r2SCAN run on Co2PtCu (0001) in R-3m finished: E_ads(C) from r2SCAN = 3.44 eV, r2SCAN Ead(CH3) = 0.57 eV, difference in adsorption energy (C minus CH3) at the r2SCAN level = 2.86 eV